First-principles data

We ran r²SCAN on IrLa₂Ge₃ (space group P6/mmm, no. 191) and found that its CIELAB lightness L* is 75, its a* coordinate in CIELAB color space is 1, its b* (CIELAB color) is 6 and its CIELAB chroma C* is 6. When Zn₃Pt₂La (space group C2/m, no. 12) is calculated with r²SCAN, the lanthanum 5d density of states at the Fermi energy per eV per lanthanum atom is 0.63, the lanthanum 4f density of states at the Fermi energy per eV per lanthanum atom is 0.093, the platinum 5d density of states at the Fermi energy per eV per platinum atom is 0.19 and the zinc 3d density of states at the Fermi energy per eV per zinc atom is 0.007. When Cd₂AsBr (space group I4̄2d, no. 122) is calculated with r2SCAN with spin–orbit coupling, the VB spin splitting is 24 meV, the CB spin splitting is 0.00 meV and the spin-splitting parameter α of the conduction band is 0.05 eV Å. We ran r²SCAN on Sm₉Sb₅O₅ (space group P4/n, no. 85) and found that its Bader partial charge averaged over Sm sites is 1.79 e, its Bader partial charge averaged over Sb sites is -1.78 e and its Bader partial charge averaged over O sites is -1.43 e. When MoWTeSe₃ (space group P3m1, no. 156) is calculated with r2SCAN+rVV10, the energy above the convex hull is 46 meV/atom, the E_coh is 4.70 eV/atom, the ρ_calc is 8.17 g/cm^3 and the formation enthalpy with spin-orbit coupling is -0.513 eV/atom. When the 121Sb Mössbauer spectrum of SrSb₃ (space group C2/m, no. 12) is calculated with r2SCAN+rVV10, the mean isomer shift δ with respect to InSb is -1.22 mm/s. When SnZr₆Mg (space group P6̄m2, no. 187) is calculated with r²SCAN, the bulk modulus is 94 GPa. We ran r2SCAN+rVV10 on the 237Np Mössbauer spectrum of NpZnKS₃ (space group Cmcm, no. 63) and found that its neptunium isomer shift referenced to NpAl₂ is 23 mm/s. We ran r2SCAN+U+rVV10 on AgVCl5 (space group C2/c) and found that its occupation n_4d per Ag atom is 9.8, its centre of gravity of the occupied Ag 4d states with respect to the top of the valence band is -2.35 eV, its occupation n_3d per V atom is 3.4, its centre of gravity of the occupied V 3d states with respect to the top of the valence band is -3.34 eV, its occupation n_3p per Cl atom is 5.4 and its centre of gravity of the occupied Cl 3p states with respect to the top of the valence band is -3.09 eV. We ran HSE06 on AlMgCu₂Se₄ (space group I4̄2m, no. 121) and found that its calculated bandgap energy is 0.00 eV. We ran r²SCAN on Ir₂RuMn (space group P4/mmm, no. 123) and found that its net spin moment is 0.00 μB/atom. When Zn₃PdY₂ (space group Pmm2, no. 25) is calculated with r²SCAN, the shortest Zn–Zn bond length is 2.49 Å, the nearest-neighbour bond length d(Pd–Zn) is 2.58 Å, the nearest-neighbour bond length d(Y–Zn) is 3.04 Å and the nearest-neighbour bond length d(Y–Pd) is 3.05 Å. When Mn₂Co₂MgO₈ (space group Imm2, no. 44) is calculated with r2SCAN+U, the nearest-neighbour bond length d(Mn–O) is 1.86 Å, the nearest-neighbour bond length d(Co–O) is 1.90 Å and the nearest-neighbour bond length d(Mg–O) is 1.94 Å. We ran r2SCAN+rVV10 on KAcTeSe (space group R3m) and found that its calculated minimum direct band gap is 2.67 eV and its calculated Eg (with SOC) is 2.06 eV. We ran r²SCAN on Zn₃Ag₂Sr₂ (space group C2/m, no. 12) and found that its shortest Zn–Zn bond length is 2.45 Å, its nearest-neighbour bond length d(Ag–Zn) is 2.68 Å and its nearest-neighbour bond length d(Sr–Ag) is 3.26 Å. We ran r²SCAN on Ga₃PtLa₄ (space group Pmm2, no. 25) and found that its shortest Ga–Ga bond length is 2.67 Å, its nearest-neighbour bond length d(Pt–Ga) is 2.67 Å, its nearest-neighbour bond length d(La–Pt) is 3.00 Å and its nearest-neighbour bond length d(La–Ga) is 3.17 Å. We ran r²SCAN on Mn₂NbTi (space group Fm3̄m, no. 225) and found that its abs. cross section per particle volume (small sphere in water, 400–700 nm) is 7.1 μm²/μm³ and its abs. cross section per particle volume (small sphere in water, 700–1350 nm) is 5.0 μm²/μm³. When In₄PtSc (space group Cmcm, no. 63) is calculated with r²SCAN, the average Bader volume per Sc atom is 14.0 Å³, the average Bader volume per Pt atom is 25.6 Å³ and the average Bader volume per In atom is 23.6 Å³. When Sn₄Mg₇Ca₃ (space group C2/m, no. 12) is calculated with r²SCAN, the nearest-neighbour bond length d(Mg–Sn) is 2.86 Å and the nearest-neighbour bond length d(Ca–Sn) is 3.33 Å. When GdVO₈Se₂ (space group P2₁/m, no. 11) is calculated with r²SCAN, the electron DOS mass mde is 7.6 mₑ, the effective density of states at the conduction band edge at room temperature is 5.3e+20 cm^-3, the energy separation to the next conduction band of the same spin is 0.01 eV, the energy separation to the opposite-spin conduction band minimum is 0.00 eV, the valence-band hole effective mass is 1.1 mₑ and the valence band DOS mass is 1.5 mₑ. When ZnCsSbTe₃ (space group Cmcm, no. 63) is calculated with r2SCAN+rVV10, the plasma frequency is 0.58 eV, the Fermi-surface rms average of vF is 4.31 ×10⁵ m/s, the ρλ is 716 ×10⁻¹⁶ Ω m², the min. plasma freq. is 0.15 eV, the highest plasma frequency ωp in any direction is 0.95 eV and the resistivity–mean free path product along the best axis is 284 ×10⁻¹⁶ Ω m². When RuZnLaRaO₆ (space group Cm, no. 8) is calculated with r²SCAN, the ⟨μ_spin(Ru)⟩ including induced moments is 2.93 Bohr magnetons. We ran r2SCAN+U+rVV10 on V₃Br₇Cl (space group P3m1, no. 156) and found that its average volume per atom is 26.0 A^3/atom. When BaCo2P2 (space group I4/mmm) is calculated with r²SCAN, the unscreened free-electron (Drude) plasma energy is 4.28 eV, the minimum principal-axis bare plasma energy ħω_p,min is 2.57 eV, the energy of the lowest plasmon mode is 12.94 eV, the percentage of solar radiation absorbed by an opaque slab is 52 %, the visible transmittance T_vis at a film thickness of 10 nm is 42 % and the width of the photon-energy range with hyperbolic dispersion is 0.00 eV. We ran r²SCAN on Al₈GaZn₂ (space group C2/m, no. 12) and found that its width of the photon-energy range with hyperbolic dispersion is 0.00 eV and its average imaginary part of the interband relative permittivity (800–2500 nm) is 55. We ran r2SCAN+rVV10 on PaCeBa₂S₆ (space group P2₁/c, no. 14) and found that its modulus of the Ce atomic spin moment with SO coupling is 0.98 Bohr magnetons and its total spin magnetization with SOC is 0.99 μB per formula unit. We ran r²SCAN on WO₅Se (space group Cc, no. 9) and found that its stiffness coefficient c46 is -12.6 GPa. We ran r2SCAN+rVV10 on NpHgTl₂Cl₆ (space group R3, no. 146) and found that its conduction-band effective mass is 42.00 mₑ. When InMg₃Sr₂ (space group R3̄m, no. 166) is calculated with r²SCAN, the unscreened free-electron (Drude) plasma energy is 4.40 eV, the minimum principal-axis bare plasma energy ħω_p,min is 4.08 eV, the energy of the lowest plasmon mode is 10.05 eV, the localized surface plasmon resonance quality factor −ε1/ε2 at 633 nm is 1.0, the percentage of solar radiation absorbed by an opaque slab is 29 % and the visible transmittance T_vis at a film thickness of 10 nm is 44 %. When MnPaH₆ (space group R3̄m, no. 166) is calculated with r2SCAN shifted to the HSE06 gap, the static refractive index n(0) is 3.69, the optical permittivity ε_opt is 13.7, the n(589 nm) is 4.78, the Δn (long-wavelength limit) is 0.140, the birefringence Δn at 589 nm is 0.050 and the E_onset (direct absorption, α = 1/μm) is 1.80 eV. We ran r²SCAN on AlTa₃N (space group Cmcm, no. 63) and found that its N(EF) is 0.42 per eV per atom. We ran r²SCAN on RuErSi (space group Pnma, no. 62) and found that its N(EF) is 0.73 per eV per atom.